r²SCAN+rVV10 gives Ag₂Ti₂VO₆(PO₄) [No. 33] a lattice thermal conductivity along a at 300 K by the Boltzmann equation in r2SCAN of 0.85 W/(m K), a lattice thermal conductivity along b at 300 K by the Boltzmann equation in r2SCAN of 0.94 W/(m K), a lattice thermal conductivity along c at 300 K by the Boltzmann equation in r2SCAN of 0.97 W/(m K), a free path beyond which half of the heat is carried at 300 K by the Boltzmann equation in r2SCAN of 0.7 nm, a mean lattice thermal conductivity with one isotope of each element at 300 K by the Boltzmann equation in r2SCAN of 0.93 W/(m K) and a share of the heat-carrying phonons' scattering that is by four-phonon collisions at 300 K by the Boltzmann equation in r2SCAN of 18.4 %.

DFT-r2SCAN predicts that rock-salt InN has an electron-phonon coupling λ with 0.1 holes per atom in r2SCAN of 0.17, a logarithmic mean energy of the phonons that couple with 0.1 holes per atom in r2SCAN of 31.3 meV, a superconducting temperature by anisotropic theory with 0.1 holes per atom in r2SCAN of 0.0 K and a superconducting temperature with 0.1 holes per atom in r2SCAN of 0.0 K. Measurements on InN (P63mc) find a superconducting temperature of 3 K.

DFT-r2SCAN gives Tl2Zn3Te4 [P-3m1] a formation energy of -0.42 eV/atom.

r²SCAN+rVV10 with independent particles and HSE06's gap, where absorption reaches 1 per μm predicts that KCdCl₃ [No. 62] (gap: HSE06, wavelength: 589, thickness: 500) (remark: by direct transitions alone, 0.19 eV above the indirect gap) has a photon energy at which absorption reaches 1 per μm of 5.26 eV.

DFT-r2SCAN predicts that the (110) Ca₂Pd₂Sn surface [No. 15] has a surface energy of 0.92 J/m2.

DFT-r2SCAN gives Y3CP [C2/m] (remark: the magnetic order is undecided) a magnetic moment of 0.08 μB/atom.

time-dependent r²SCAN predicts that sternbergite (AgFe₂S₃) [No. 64] has a main peak of electron energy loss by TDDFT of 19.9 eV.

HSE06+D3 gives CuZnAuSiTe₄ [No. 82] a formation energy of -0.18 eV/atom.

DFT-PBEsol predicts that NiPb2 [P42/mnm] has a magnetic moment of 0.00 μB/atom.

r²SCAN+rVV10 gives NaInSeS [P3m1] a magnetic moment of 0.00 μB/atom.

DD-r²SCANH with spin-orbit coupling gives In₃PO₄ [No. 173] an excess of the least direct gap over the band gap by DD-r2SCANH of 0.97 eV.

G0W0 from r²SCAN (with r²SCAN's spin-orbit coupling added) predicts that Si₂As₂O₇ [No. 143] has a calculated least direct gap by G0W0 with spin-orbit coupling of 7.82 eV and a calculated excess of the least direct gap over the band gap by G0W0 with spin-orbit coupling of 0.05 eV.

DFT-r2SCAN predicts that the (001) PtVB₅P₆O₂₆ surface [No. 3] (remark: may be polar) has a surface energy of 1.19 J/m2.

HSE06 with spin-orbit coupling where it matters, at 300 K predicts that Na4CdP2 [Cc] (carriers: electrons) has a density-of-states mass of the electrons in HSE06 of 0.12 mₑ.

DFT-r2SCAN predicts that Al2CN [Pmc21] (no spin) has a density of 2.93 g/cm³, a cohesive energy of 5.39 eV/atom and a states at Fermi level of 0.505 per eV per atom.

r²SCAN+U gives the (011) NaCuO₂ surface [No. 63] a surface energy of 0.50 J/m2.